{"formula": "4H-SiC", "sg": "P63mc", "case": "S on C's site next to interstitial N, 4H polytype, charge 0, spin 1/2, on the hexagonal site of C, about C1 symmetry, nucleus: Si with 4 C at 1.88 to 1.89 Å and 1 Si at 2.63 Å, 2.63 Å from the atom with the most spin", "xc": "r²SCAN on HSE06 geometries", "remark": "this charge is never the stable one; the isotropic part lacks core polarization", "²⁹Si a_iso [MHz]": 6.64, "b(²⁹Si) (A∥ = a + 2b) [MHz]": -2.28}
{"formula": "silicon", "case": "substitutional Cl (Cl_Si), charge 0, spin 1/2, about C1 symmetry, nucleus: Si with 3 Si at 2.31 to 2.32 Å, with the most spin", "xc": "PBEsol on HSE06 geometries", "remark": "may be spin-contaminated; the isotropic part lacks core polarization", "²⁹Si a_iso [MHz]": -147, "b(²⁹Si) (A∥ = a + 2b) [MHz]": -31.2}